Simulation summary

* amorphous In-Ga-Zn-O (In:Ga:Zn = 2:1:2), Zn atom (bonded to 4 O; 2.78 Å from the defect) at an O vacancy holding two H (charge +2; as one H on metal and a hydroxyl; the missing O was bonded to 2 In and 1 Zn; nearest metals In at 1.8 Å, Zn at 2.5 Å, Zn at 2.7 Å, In at 2.8 Å and Zn at 3.2 Å): LAK on r²SCAN geometries (remark: such values missed their lab check; a learned potential made the glass; the structure isn't a minimum in HSE06; includes a lasting rearrangement of the glass; the sign means little, as η is near 1) quadrupole coupling C_Q of ⁶⁷Zn 12.6 MHz
* initially clean α-Al2O3(1-102) surface after adsorption of 12.3 HF molecules per nm², removal of one surface atom as H2O(g), A = 1.22 nm² per surface cell: HSE06//r²SCAN+rVV10 (remark: not checked against measurements; a rebuilt layer, which a real surface needn't reach; an upper bound) removal energy (at the easiest site found, with any ligands taken from the surface) 0.64 eV
* hydrolytic cleavage of the aluminum–antimony bond of the AlSb model compound Al(OH)2(H2O)-SbH2 by H3O⁺ in aqueous acid, 3 additional explicit water molecules, 1 M etchant, hydrolysis: ωB97M-V/SMD//B3LYP-D4 (remark: this method missed its lab check; the metal has fewer neighbors than in many solids, so may react far more easily than its film; the metal may hold too few waters; ωB97M-V's barriers on metals are below measured ones) Gibbs energy barrier at 25 °C (largest rise from the reactants or any minimum reached first) 23.6 kJ/mol, log10 of the Eyring rate per bond in s⁻¹ (25 °C, 1 mol/L of etchant) 8.7
* hexagonal lanthanum oxide, Ge_La-Ge_La, charge -1, spin 1/2, about C1 symmetry, nucleus: Ge with 3 O at 1.78 to 1.82 Å, part of the defect and with the most spin: HSE06 (remark: this charge is never the stable one) quadrupole coupling eQVzz/h of ⁷³Ge 16.3 MHz, field-gradient asymmetry η 0.29, net spin on the atom (in its Voronoi cell) 0.507 electrons, net s spin on the atom (in its PAW sphere) 0.146 electrons, net p spin on the atom (in its PAW sphere) 0.160 electrons, net d spin on the atom (in its PAW sphere) 0.011 electrons
* outward diffusion of S at the Si/Ti-terminated TiSi(210) surface, axes b < c < a, 1.0 S atoms/nm², from its most stable site 2.15 to 4.3 Å deep to that up to 2.15 Å deep: rev-vdW-DF2 (remark: not checked against measurements; metastable, as a structure with a displaced host atom lies over 1 eV lower; the saddle leads to a state with a displaced host atom; not the effective barrier, as the route passes a lower minimum that would trap the atom) energy of the saddle point relative to the starting site (without zero-point energy) 0.60 eV
* α-cristobalite SiO2(101) with 4.9 single silanols per nm², band of the O-H stretch of hydrogen-bonded OH2 bonded to Mg (one mode per cell) at the reacting site before the step Mg-O-H* + Hf(NMe2)4 → Mg-O-Hf(NMe2)3* + HNMe2 (earlier: MgCp2 binds at O-H and loses Cp as CpH, then H2O replaces the grafted group's Cp with OH, releasing CpH), 1.6 nm² cell: rev-vdW-DF2 (remark: other bonds also changed, which the equation doesn't show) mean length of the stretching bonds 1.004 Å
* SiH2(NHtBu)2 adsorbed on bare Ta(110), coverage 0.81 per nm², reacted: split into SiC8H21N2 (on Ta) and H (on Ta), 1 Si-H bond opened: r²SCAN+rVV10 (remark: this method missed its lab check; other products may be lower) reactive adsorption energy from the gas (negative if exothermic) -4.06 eV
* Ta5N6 (P63/mcm), O_i migration, along [001], where transport is fastest, 1 bar O2 atmosphere, treated as an ideal dilute solution without compound formation: RPBE + harmonic transition-state theory on rescaled r²SCAN geometries and vibrations (remark: not checked against measurements; the real crystal is probably full of vacancies, unlike this ideal one; a lower path may have been missed) log10 of the permeability in atoms/(m s) (100 °C) -21.0, log10 of the permeability in atoms/(m s) (400 °C) -3.7, log10 of the permeability in atoms/(m s) (800 °C) 4.4